Simulation summary

[HISS] cubic lithium strontium niobium oxide Li3SrNb4O12 in Im-3, No. 204, neutral lithium monovacancy, simulation box of 40 atoms: N(E) within ~0.4 eV of E_F = 0.104 states/eV per atom
[HISS] monoclinic lead cadmium tin sulfide PbCdSn2S4 in Pm, No. 6, two-dimensional (2D) nanosheet, 2-layer slab (remark: doubtful): electron affinity = 2.75 eV
[PBEsol+DMFT] trigonal intermetallic HfNiAuAl (10-10) in P-3m1, No. 164, t_film = 3.7 Å: long-time d-shell moment in the paramagnet (maximum over sites) = 0.057 Bohr magnetons, largest equal-time local magnetic moment of any d shell = 1.004 Bohr magnetons, quasiparticle mass enhancement = 1.084
[LDA] trigonal Al4N3P in P3m1, No. 156: N(E) within ~0.4 eV of E_F = 0.065 states/eV per atom
[LDA] orthorhombic copper germanium telluride in Imm2, No. 44, substitutional cadmium on the copper site, doped with 10% cadmium: N(E) within ~0.4 eV of E_F = 0.271 states/eV per atom
[r2SCAN+D4] orthorhombic MgCdSSe (010) in Pmc2_1, No. 26, t_film = 21.5 Å: electron affinity = 4.15 eV
[AM05] α-quartz germanium oxide (10-11) in P3_121, No. 152, t_film = 13.8 Å (remark: doubtful: it includes the strain energy of another functional's geometry): surface energy σ = 1.23 J/m2
[optB88-vdW] trigonal Ca2Cu4SiGe (10-10) in P-3m1, No. 164, t_film = 3.5 Å: N(E) within ~0.2 eV of E_F = 0.413 states/eV per atom
[SG4] tetragonal intermetallic Y3Pt2Ni (110) in P4/mmm, No. 123, t_film = 12.1 Å: N(E) within ~0.2 eV of E_F = 0.646 states/eV per atom
[r2SCAN+rVV10] hexagonal titanium aluminum nitride Ti3AlN2 in P6_3/mmc, No. 194, neutral aluminum monovacancy, simulation box of 48 atoms: N(E) within ~0.4 eV of E_F = 0.532 states/eV per atom
[HSE06] tetragonal intermetallic YSc2Pd3 (110) in P4/mmm, No. 123, t_film = 9.4 Å: N(E) within ~0.2 eV of E_F = 0.445 states/eV per atom
[HSE06] hexagonal Hf4C3Sb in P6_3/mmc, No. 194 (remark: doubtful): N(E) within ~0.4 eV of E_F = 0.295 states/eV per atom
[OFR2] monoclinic NbMoS3Se in Cm, No. 8, substitutional bismuth on the selenium site (next to 3 Mo), 1 out of 6 (remark: doubtful: it includes the strain energy of another functional's geometry): substitution energy = 1.92 eV
[vdW-DF3-opt2] monoclinic SrPb2Te2Se in C2/m, No. 12: theoretical band gap E_g = 1.22 eV
[r2SCAN] Ti3Nb2C2N3 in I4/mmm, (001) surface, 10.8 Å film: N(E) within ~0.2 eV of E_F = 0.362 states/eV per atom
[r2SCAN] ε-iron, cobalt substitutional, 1 out of 36: N(E) within ~0.4 eV of E_F = 0.961 states/eV per atom, spin polarization near E_F = -72.56 %, net μ_spin per cell = 97.41 Bohr magnetons, largest local magnetic moment (spin contribution) = 2.856 Bohr magnetons
[r2SCAN] monoclinic potassium manganese chloride in P2_1/m, No. 11, neutral interstitial manganese, simulation box of 30 atoms (remark: not the ground state): net μ_spin per cell = 33 Bohr magnetons, largest local magnetic moment (spin contribution) = 4.456 Bohr magnetons
[HSE06] HfTiNbSn, (110) film, about 12 Å thick, with Al for the outermost Sn: theoretical band gap E_g = 0.00 eV
[LDA] orthorhombic intermetallic Sr2Pd2Ga (100) in Immm, No. 71, t_film = 8.6 Å: surface energy σ = 1.07 J/m2
[rev-vdW-DF2] orthorhombic intermetallic Pt4In (001) in Imma, No. 74, t_film = 6.9 Å: N(E) within ~0.2 eV of E_F = 1.047 states/eV per atom
[PBEsol] lead telluride Pb8Te, (001)-oriented slab, ≈10 Å thick, Pb → Ge substitution at the outermost Pb sites: workfunction = 4.58 eV
[vdW-DF-cx] NiFe, (110) film, about 9 Å thick ({100} on the underlying cubic axes): workfunction = 4.43 eV
[HSE06] orthorhombic LaCo2GeN in Cmcm, No. 63 (remark: doubtful: the cell isn't fully relaxed): net magnetic moment μ = 0.83 μB/atom
[PBEsol] tetragonal gadolinium vanadium oxide GdV2O4 in I4_1/amd, No. 141, substitutional lanthanum on the gadolinium site, 1 out of 4 (remark: not the ground state): unit cell dimension a = 6.770 Å, unit cell dimension c = 6.856 Å, average nearest-neighbor distance at the 4-coordinate dopant site = 2.296 Å, volumetric strain based on volume per atom = 2.196 %
[r2SCAN] orthorhombic intermetallic Li3Ca3Zn5Sn in Imm2, No. 44: formation enthalpy = -0.20 eV/atom
[MACE-MPA-0 (machine-learned potential)] tetragonal intermetallic CrFeCo2 in I-4m2, No. 119 (remark: without LO-TO splitting): top zone-centre optical mode = 223 cm⁻¹
[PET-OMat-S (machine-learned potential)] tetragonal iridium nickel oxide Ir2NiO6 (100) in P4_2/mnm, No. 136, t_film = 6.6 Å: surface energy σ = 1.56 J/m2
[SevenNet-l3i5 (machine-learned potential)] hexagonal barium yttrium zinc germanide BaYZn2Ge2 in P6_3/mmc, No. 194, neutral yttrium monovacancy, 36-atom supercell, referenced to the pure elements: E_form = 2.42 eV
[HSE06] monoclinic Al4Se3STe2 in Cm, No. 8: average electron effective mass = 0.40 m_0
[MACE-MPA-0 (machine-learned potential)] tetragonal intermetallic Mg4CoIr3Sn4 in I-42m, No. 121: mean atomic volume = 19.4 A^3/atom
[r2SCAN+SOC] orthorhombic TaMoGe2Si2 in Amm2, No. 38: N(E) within ~0.4 eV of E_F = 0.271 states/eV per atom
[r2SCAN] tetragonal scandium indium nitride Sc2InN3 (001) in P4/nmm, No. 129, t_film = 13.6 Å: theoretical band gap E_g = 0.57 eV